{"compound": "Ca2HfO4(130) slab", "space_group": "Pbam, orthorhombic", "method": "r2SCAN meta-GGA", "surface energy [J/m2]": 1.31}